DFT results

formula	symmetry	system	functional	remark	result
indium(II) sulfide	-	two-dimensional crystal	HSE06@PBE	-	electron affinity 4.29 eV
monoclinic hafnium zirconium selenide Hf3ZrSe8	P2/m	substitutional S impurity at the Se site (SSe) (site 2 of 4), 1 of 16 replaced	rev-vdW-DF2	-	calculated widest gap near the Fermi level 0.318 eV; calculated gap between filled and empty levels 0.318 eV
titanium disilicide	-	film, in (001) orientation,, thickness ≈ 8 Å, Zr substituted for the outermost Ti	DFT (PBEsol)	-	mean distance to the nearest neighbour 2.549 Å; height between the outermost atoms 6.846 Å; distance from a replaced site to the nearest atom of the rest of the film 2.721 Å
monoclinic hafnium zirconium titanium oxide HfZrTi2O8	P2	neutral antisite Hf on the Ti sublattice (HfTi) (site 1 of 2), periodic cell with 24 atoms	DFT (r2SCAN)	-	calculated widest gap near the Fermi level 3.564 eV; calculated gap between filled and empty levels 3.564 eV
orthorhombic silver magnesium gallium sulfide AgMg2GaS4	Pmn21	-	mBJ	-	hole mass (harmonic mean over directions) 2.086 m_e
monoclinic magnesium zinc oxide MgZn7O8	Pm	substitutional H impurity at the O site (HO) (site 3 of 8), 1 of 16 replaced	DFT (PBE)	-	lattice constant a 5.685 Å; lattice constant b 3.294 Å; lattice constant c 10.61 Å; mean distance from the doped site to its 4 nearest neighbours 2.093 Å; change in volume per atom 0.918 %
orthorhombic GeSiO4	Cmmm	(100) face, 15.2-Å-thick slab	HSE06@PBE	-	ionization potential 9.35 eV
hexagonal CsRbMg2Br3I3	P-6m2	-	PET-OMat-S (machine-learned potential)	-	formation energy -1.56 eV per atom
tetragonal intermetallic ThSc	P4/mmm	-	DFT (PBEsol)	doubtful	density of states within about 0.4 eV of the Fermi level 1.316 states/eV per atom
monoclinic SnSSe	P21/m	two-dimensional crystal, 2-layer	HSE06@PBE	-	ionization potential 6.51 eV
alpha-copper indium selenide	-	substitutional Ti impurity at the In site (TiIn), 1 of 8 replaced	DFT (PBE)	doubtful: it includes the strain energy of another functional's geometry	substitution energy -0.52 eV
trigonal magnesium beryllium arsenide MgBe2As2	P-3m1	(11-20) face, 11.3-Å-thick slab	LAK	-	ionization potential 4.71 eV